DFT results

Q: What does DFT-PBE give for Y2Ga2AlInN6 (P1) (P1 order with 43% unlike pairs)?
A: The energy relative to the P1 ordering with 71% unlike pairs is 0.756 meV atom⁻¹.